Simulation summary

[PBEsol on HSE06 geometries] α-gallium nitride, ruthenium replacing gallium, charge +2, spin 1/2, about Cs symmetry, nucleus: N with 1 Ru at 1.88 Å and 3 Ga at 2.02 to 2.07 Å, 1.88 Å from the atom with the most spin: isotropic ¹⁴N hyperfine coupling a = 0.39 MHz, axial ¹⁴N hyperfine coupling b (A∥ = a + 2b) = 3.44 MHz, quadrupole coupling eQVzz/h of ¹⁴N = 0.97 MHz, net spin on the atom (in its Voronoi cell) = 0.066 electrons
[r²SCAN on HSE06 geometries] wurtzite aluminum nitride in P63mc, magnesium replacing aluminum neighboring magnesium replacing aluminum, charge -1, spin 1/2, about Cs symmetry, nucleus: N with 4 Al at 1.88 to 1.90 Å, 2.94 Å from the atom with the most spin, mean of 2 alike (remark: in a test radical the isotropic part was over 25% off the all-electron value): isotropic ¹⁴N hyperfine coupling a = 1.77 MHz, axial ¹⁴N hyperfine coupling b (A∥ = a + 2b) = 1.73 MHz
[r²SCAN on HSE06 geometries] BN in F-43m, Si on B's site next to a vacancy of N, charge +1, spin 1/2, about Cs symmetry, nucleus: N with 4 B at 1.55 to 1.57 Å, 1.55 Å from the atom with the most spin, mean of 2 alike (remark: in a test radical the isotropic part was over 25% off the all-electron value): isotropic ¹⁴N hyperfine coupling a = 8.39 MHz, axial ¹⁴N hyperfine coupling b (A∥ = a + 2b) = 1.46 MHz
[hybrid DFT (HSE06)] beta-silicon nitride in P63/m, vanadium replacing silicon, charge 0, spin 1/2, about Cs symmetry, nucleus: N with 2 Si at 1.71 to 1.72 Å and 1 V at 1.84 Å, 1.84 Å from the atom with the most spin, mean of 3 alike: isotropic ¹⁴N hyperfine coupling a = -6.51 MHz, axial ¹⁴N hyperfine coupling b (A∥ = a + 2b) = -1.33 MHz, quadrupole coupling eQVzz/h of ¹⁴N = 0.85 MHz, field-gradient asymmetry η = 0.83, net spin on the atom (in its Voronoi cell) = -0.013 electrons, net s spin on the atom (in its PAW sphere) = -0.003 electrons